First-principles data

Crystal; Method; Remark; Result; expt.
ZnTe(001) covered by Zn; r2SCAN with HSE06 band edges; "this method failed a lab check: a barrier's change between two contacts on one III–V crystal; this method failed a lab check: a barrier's change between two nitrides or other such compounds on Si or Ge"; "electron barrier 0.971 eV; hole barrier 0.988 eV"; -
hexagonal Si3N4(0001) with a trigonal Co2AlSi2(0001) overlayer; r2SCAN+rVV10 with HSE06 band edges; this method failed a lab check: a barrier's change between two metals on one substrate; "electron barrier 3.90 eV; hole barrier 1.89 eV"; -
Ge(110) covered by Ca; r2SCAN with HSE06 band edges; -; "electron barrier 0.561 eV; hole barrier 0.0918 eV"; -
tetragonal AlInAs2(100) [zincblende (110)] with a hexagonal Co(10-10) overlayer, coincidence cell 2; r2SCAN+rVV10 with HSE06 band edges; this method failed a lab check: a barrier's change between two metals on one substrate; "electron barrier 0.521 eV; hole barrier 0.877 eV"; -
IrGe on InGaAs2(110); r2SCAN with HSE06 band edges; "this method failed a lab check: a barrier's change between two contacts on one III–V crystal; this method failed a lab check: a barrier's change between two nitrides or other such compounds on Si or Ge"; "electron barrier -0.134 eV; hole barrier 0.653 eV"; -
Si(110) covered by Sb; r2SCAN with HSE06 band edges; -; "electron barrier 0.450 eV; hole barrier 0.669 eV"; Sb on Si: Schottky barrier for electrons 0.3 eV (100 to 200 K, n-type, polycrystalline contact, (111) and (100) faces, C-V), Schottky barrier for holes 0.19 eV ((100) face, p-type Si, core-level photoemission)
interface between a-Al0.6Ta0.4O1.9 and GaN; r2SCAN with hybrid band edges; "a learned potential made the glass; this method failed a lab check: barrier for electrons"; electron barrier 2.06 eV; -
tetragonal La2O2Te(103) with a tetragonal Nb5Te4(100) overlayer; r2SCAN+rVV10 with HSE06 band edges; this method failed a lab check: a barrier's change between two metals on one substrate; "electron barrier 2.16 eV; hole barrier 0.462 eV"; -
hexagonal MoTe2(0001) with an orthorhombic Cu2GeTe3(101) overlayer; r2SCAN+rVV10 with HSE06 band edges; this method failed a lab check: a barrier's change between two metals on one substrate; "electron barrier 0.544 eV; hole barrier 0.664 eV"; -
orthorhombic AlInN2(010) [wurtzite (10-10)] with a cubic Nb(110) overlayer, coincidence cell 4; r2SCAN+rVV10 with HSE06 band edges; this method failed a lab check: a barrier's change between two metals on one substrate; "electron barrier 0.475 eV; hole barrier 2.04 eV"; -
Pm-3m LaZn(111) on Fm-3m Mg2Si(111); r2SCAN+rVV10 with HSE06 band edges; this method failed a lab check: a barrier's change between two metals on one substrate; "electron barrier -0.0587 eV; hole barrier 0.596 eV"; -
cubic AlSb(110) with an orthorhombic Nb3B4(001) overlayer; r2SCAN+rVV10 with HSE06 band edges; this method failed a lab check: a barrier's change between two metals on one substrate; "electron barrier 1.01 eV; hole barrier 0.540 eV"; -
Sc(10-10)–single-layer MoSe2 interface; r2SCAN+rVV10 with HSE06 band edges; "the sheet didn't stay whole; this method failed a lab check: a barrier's change between two contacts, against spectra"; "electron barrier 0.997 eV; hole barrier 0.809 eV"; -
rhombohedral MgAl2Se4(0001) with a cubic Ag(111) overlayer; r2SCAN+rVV10 with HSE06 band edges; this method failed a lab check: a barrier's change between two metals on one substrate; "electron barrier 0.245 eV; hole barrier 1.71 eV"; -
monoclinic Ta2O5(100) with a cubic Nb(110) overlayer; r2SCAN+rVV10 with HSE06 band edges; this method failed a lab check: a barrier's change between two metals on one substrate; "electron barrier 0.829 eV; hole barrier 3.86 eV"; -
cubic CdTe(110) with a hexagonal VB2(10-12) overlayer; r2SCAN+rVV10 with HSE06 band edges; this method failed a lab check: a barrier's change between two metals on one substrate; "electron barrier 0.0625 eV; hole barrier 1.23 eV"; -